hydroxylated monoclinic ZrO2(-111) with 4.5 bridging OH nm⁻², inhibitor layer of butylphosphonic acid (bound by BuPO3H2 + OH* → PC4H10O3* + H2O), in-plane cell area 1.33 nm² by ωB97M-V//r²SCAN+rVV10 (remark: r2SCAN+rVV10 missed its lab check on layers' densities and losses) → saturation coverage (until sites run out or further molecules gain over 1.0 eV less than the first) 4.5 molecules per nm²
zinc- and tantalum-codoped wurtzite GaN, with 4.17% and 2.08% of cation sites occupied, respectively, fully relaxed, single Ga45Zn2TaN48 SQS by DFT-PBEsol (remark: not checked against measurements) → electromechanical coupling kt² 1.6 %
the gas-phase dissociative electron attachment e⁻ + AlMeI → AlI + CH3⁻ by ωB97M-V//ωB97X-D3(BJ) (remark: not checked against measurements) → thermochemical threshold energy at 0 K 1.35 eV
cubic Ag [#225], (110) slab, assuming the surface does not reconstruct by DFT-PBEsol (remark: not checked against measurements) → work function 4.28 eV; vs measured: work function = 4.5 eV (single crystal, (110) face)
gas-phase reaction CH3CH2I → C2H5 + I by a collision-limit estimate on r²SCAN-D4//PBE0-D3(BJ) with Lindemann falloff (remark: not checked against measurements) → log10 of an upper bound on the rate constant in s⁻¹ (300 °C, in 100 Pa of N2) -4.4
amorphous SiO2 with 4.1 OH per 100 Å² of surface, reaction O-H* + Ru(EtCp)(NC4H4) → O-Ru(EtCp)* + pyrrole (Ru(EtCp)(NC4H4) = (ethylcyclopentadienyl)(pyrrolyl)ruthenium), surface cell area 1.45 nm², p = 10 Pa by transition-state theory on HSE06-D3(BJ)//r²SCAN+rVV10 (remark: r2SCAN+rVV10 missed its lab check on sticking probabilities; a lower path may exist; one patch of a glass that a learned potential made; the slab has a lower form) → Arrhenius activation energy of the reaction from the adsorbed state (250 °C) 1.21 eV, log10 of the rate constant of the reaction from the adsorbed state in s⁻¹ (250 °C) 1.0, log10 of the reverse rate constant in s⁻¹ (250 °C) 9.9, log10 of the reaction probability per collision (250 °C) -5.1
B(CF3)⁻ + CF3 channel of dissociative attachment to B(CF3)2 in the gas phase by PBE0-D3(BJ)//ωB97X-D3(BJ) (remark: not checked against measurements) → thermochemical threshold energy at 0 K 2.24 eV
clean beta-phase Mo2N(001) substrate after SiH2Cl2 adsorption, non-dissociative adsorption, θ = 0.69 nm⁻² by vdW-DF2 (remark: the same calculation in r2SCAN+rVV10 missed its lab check; the slab relaxes otherwise than in r2SCAN+rVV10; the surface is metastable, as it has a lower form; at best metastable, as a reacted form is lower in r2SCAN+rVV10) → adsorption energy (negative if bound) -1.50 eV
wurtzite GaN [P63mc], Ti migration by the interstitial mechanism, path: the lowest for long-range travel within one plane, charge +3 by DFT-PBEsol (remark: the supercell may bias an open shell's anisotropy; not checked against measurements) → slope of the migration barrier with tensile biaxial strain in the (001) plane -34 meV/%, slope of the migration barrier with tensile strain under uniaxial stress along [100] (minimum over orientations) -93 meV/%, slope of the migration barrier with tensile strain under uniaxial stress along [100] (maximum over orientations) 54 meV/%
gaseous TiF4(CO), name: carbonyltetrafluorotitanium by ωB97M-V//ωB97X-D3(BJ) (remark: not checked against measurements) → vertical electron affinity 0.68 eV, adiabatic electron affinity 1.69 eV, anion vertical detachment energy 2.61 eV
body-centred cubic Mo(110) / melt-quenched TaN / body-centred cubic Mo(110) structure with a TaN thickness near 10 Å, lowest total energy among 3 small samples, stack order bottom → top, close-packed rows aligned parallel by RPBE (remark: the same calculation in r2SCAN missed its lab check; a learned potential made the glass) → rigid work of separation (at the weakest rigid cut) 3.89 J/m², relaxed work of separation (at the weakest rigid cut) 2.80 J/m², rigid work of separation (between the lower Mo and the TaN) 3.89 J/m², rigid work of separation (between the TaN and the upper Mo) 4.77 J/m²
gas-phase reaction VCl3(OiPr) → VCl3 + OiPr by a collision-limit estimate on r²SCAN-D4//PBE0-D3(BJ) (remark: not checked against measurements) → log10 of an upper bound on the high-pressure rate constant in s⁻¹ (200 °C) -19.1, log10 of an upper bound on the high-pressure rate constant in s⁻¹ (300 °C) -12.4, log10 of an upper bound on the high-pressure rate constant in s⁻¹ (400 °C) -7.6